Computed values

| compound | system | functional | remark | standard deviation over atoms of the initial-state Hf 4f shift [eV] |
|---|---|---|---|---|
| amorphous HfO2 sandwiched between W(110) electrodes with 6.2 additional O atoms/nm² | mean line of the regular Hf atoms 3 to 5.5 Å from the metal in the amorphous HfO2 in a stack | PBEsol on r2SCAN geometries | one small model of the interface; the stack has a lower, rebuilt form; the frozen core made Hf's shifts 21% too large in test molecules | 0.20 |
| monoclinic HfO2(010) sandwiched between TiN(001) electrodes | mean line of the regular Hf atoms 3 to 5.5 Å from the metal in the monoclinic HfO2(010) in a stack | PBEsol on r2SCAN geometries | one small model of the interface; the stack has a lower, rebuilt form; the frozen core made Hf's shifts 21% too large in test molecules | 0.33 |